Calculations on monoclinic VTi3Li3O8 [C2/m, #12] with r2SCAN+U yield a valence-band separation E_v1 − E_v2 within the VBM spin channel of 0.07 eV.

Calculations on tetragonal C8H24Ge4MnN2S10 [I-4, #82] with r2SCAN+rVV10 yield a valence-band separation E_v1 − E_v2 within the VBM spin channel of 0.32 eV.

Calculations on triclinic TiCuF6 [P-1, #2] with r2SCAN meta-GGA yield a valence-band separation E_v1 − E_v2 within the VBM spin channel of 0.81 eV.

With r2SCAN+rVV10, we obtain for triclinic C16H20MnN6O8 [P-1, #2] a valence-band separation E_v1 − E_v2 within the VBM spin channel of 0.26 eV and an energy distance to the opposite-spin VBM of 1.07 eV.

With r2SCAN meta-GGA, we obtain for cubic perovskite NpBaO3 a valence-band separation E_v1 − E_v2 within the VBM spin channel of 0.15 eV.

With r2SCAN+U, we obtain for Tl2MoF5 [C2/c] a valence-band separation E_v1 − E_v2 within the VBM spin channel of 0.15 eV.

With r2SCAN+U, we obtain for orthorhombic TaCr2BiO8 [Cmmm, #65] a valence-band separation E_v1 − E_v2 within the VBM spin channel of 0.02 eV.

Calculations on monoclinic PuTl3Cl6 [P21/c, #14] with r2SCAN+rVV10 yield a valence-band separation E_v1 − E_v2 within the VBM spin channel of 0.00 eV and an energy distance to the opposite-spin VBM of 1.77 eV.

With r2SCAN+U, we obtain for rhombohedral Ti2MnZnO6 [R3, #146] a valence-band separation E_v1 − E_v2 within the VBM spin channel of 0.04 eV.

With r2SCAN+U, we obtain for Sr2CoRhO5 [Cmc21] a valence-band separation E_v1 − E_v2 within the VBM spin channel of 0.00 eV.

With r2SCAN+rVV10, we obtain for K2PbUS4 [P2/m] a valence-band separation E_v1 − E_v2 within the VBM spin channel of 0.31 eV.

Calculations on Tl2CeScTe4 [P2/m] with r2SCAN+rVV10 yield a valence-band separation E_v1 − E_v2 within the VBM spin channel of 0.05 eV.

Calculations on orthorhombic VGaNa2F8 [Cmmm, #65] with r2SCAN+U yield a valence-band separation E_v1 − E_v2 within the VBM spin channel of 0.66 eV.

Calculations on rhombohedral CeTlLi2Br6 [R3, #146] with r2SCAN+U yield a valence-band separation E_v1 − E_v2 within the VBM spin channel of 0.61 eV and an energy distance to the opposite-spin VBM of 0.61 eV.

With r2SCAN+U, we obtain for monoclinic Mn2SrF6 [C2/m, #12] a valence-band separation E_v1 − E_v2 within the VBM spin channel of 0.21 eV.

With r2SCAN+U, we obtain for triclinic NH6FeAs2O8 [P-1, #2] a valence-band separation E_v1 − E_v2 within the VBM spin channel of 0.00 eV.